TeSe [P1], P1 atomic arrangement with 33% mixed pairs / r2SCAN+D3(BJ) (remark: doubtful: it includes the strain energy of another functional's geometry) / energy relative to the C2 order with 100% unlike pairs: 37.58 meV/atom
LuScSi2O7 [C2/c], C2 atomic arrangement with 33% mixed pairs / HSE06 (remark: doubtful: it includes the strain energy of another functional's geometry) / energy relative to the C2 order with 100% unlike pairs: 10.35 meV/atom